| formula | space group | system | functional | calculated bandgap [eV] |
|---|---|---|---|---|
| HfSiC2 | P63mc, No. 186 | +0.5% (0001) biaxial strain | GGA-PBE | 1.08 |